First-principles data

With LDA, we obtain for ScB5P6 (Amm2, No. 38) (remark: doubtful: it includes the strain energy of another functional's geometry) an E_form of 0.2 eV/atom.
Calculations on LaNi3B4O12 (R32) with LDA (remark: doubtful: it includes the strain energy of another functional's geometry) yield an E_form of -2.1 eV/atom.